Ni3BaGe2 (P6_3/mmc), neutral germanium on the nickel site (Ge_Ni) (12-fold site), relative to the pure elements, supercell of 36 atoms by r2SCAN+rVV10 => defect formation energy 0.31 eV